TiTaSi₂, thin film exposing the (100) face, approximately 10 Å thick, indexed in the ordered unit cell, with W on the outermost Ti sites
functional: PBE+rVV10L
remark: doubtful
density of states within about 0.2 eV of the Fermi level: 0.715 states/eV per atom

PbGe [F-43m], (110) surface, 9.1 Å film
functional: WC
remark: doubtful
density of states within about 0.2 eV of the Fermi level: 0.203 states/eV per atom

CoFeP [Pnma], (001) facet, 9.7-Å-thick slab
functional: PBEsol
density of states within about 0.2 eV of the Fermi level: 0.752 states/eV per atom
spin polarisation near the Fermi level: -38.60 %
largest spin moment on one atom: 2.010 μB

TiSi₂, thin film exposing the (001) face, with a thickness of about 11 Å
functional: PBEsol
density of states within about 0.2 eV of the Fermi level: 0.557 states/eV per atom

VSb2 [I4/mcm], (101) surface, 4.2 Å film
functional: LDA
density of states within about 0.2 eV of the Fermi level: 0.908 states/eV per atom

VTa [Cmmm], (100) facet, 4.8-Å-thick slab
functional: PBEsol
density of states within about 0.2 eV of the Fermi level: 0.926 states/eV per atom

Al₂CuIr, thin film exposing the (110) face, with a thickness of about 8 Å
functional: rSCAN
density of states within about 0.2 eV of the Fermi level: 0.396 states/eV per atom

Cu₂SrSb₂ [P4/nmm], (100) facet, 9.2-Å-thick slab
functional: vdW-DF
density of states within about 0.2 eV of the Fermi level: 0.480 states/eV per atom

CoMnTi₂ [P4/mmm], (110) facet, 4.2-Å-thick slab
functional: PBE
remark: doubtful
density of states within about 0.2 eV of the Fermi level: 1.420 states/eV per atom

PtAu [P4/mmm]
functional: optB88-vdW
density of states within about 0.2 eV of the Fermi level: 0.796 states/eV per atom
mean Fermi velocity: 4.877 10⁵ m/s

Si2CGe [R3m]
functional: SCAN
density of states within about 0.2 eV of the Fermi level: 0.222 states/eV per atom
mean Fermi velocity: 8.353 10⁵ m/s

In [Im-3m], (111) facet, 5.5-Å-thick slab
functional: WC
remark: doubtful
density of states within about 0.2 eV of the Fermi level: 0.554 states/eV per atom

AlAgRuTi [F-43m], (110) facet, 6.6-Å-thick slab
functional: PBEsol
density of states within about 0.2 eV of the Fermi level: 0.761 states/eV per atom

CdAu₂Ca [Fm-3m], (110) facet, 4.9-Å-thick slab
functional: PBEsol
remark: doubtful
density of states within about 0.2 eV of the Fermi level: 0.347 states/eV per atom

Zr₂SiGe [P2₁/m], (010) facet, 3.9-Å-thick slab
functional: r2SCAN
density of states within about 0.2 eV of the Fermi level: 0.551 states/eV per atom

Zr₃CN, thin film exposing the (0001) face, about 10 Å thick, with boron in place of the outermost carbon
functional: PBE
density of states within about 0.2 eV of the Fermi level: 0.755 states/eV per atom